Calculated properties

3R-MoSe2 (space group R3m), electrons
functional: PBEsol on HSE06 bands+SOC
remark: The mobility isn't shown to be converged with the carriers' mesh of wavevectors; The power factor isn't converged with the carriers' mesh of wavevectors
conductivity effective mass m*a (300 K): 0.67 m_0
conductivity effective mass along the c axis at 300 K: 0.56 m_0